r2SCAN+rVV10 gives Pb2CuO2Cl2 [I4/mmm] (species: O2) a decomposition energy per O2 released of 3.17 eV per molecule and a weight fraction released as O2 in the first step of 2.8 %.
r2SCAN+U gives Na4FeO5 [I4, #79] (remark: the crystal is unstable) a decomposition energy per O2 released of -0.29 eV per molecule.
r2SCAN gives PbO2 (lead dioxide) [Pnma, #62] (remark: the crystal is unstable) a decomposition energy per O2 released of -0.07 eV per molecule.
r2SCAN gives LiBa2IO6 [Fm-3m, #225] a decomposition energy per O2 released of 2.70 eV per molecule and a weight fraction released as O2 in the first step of 12.7 %.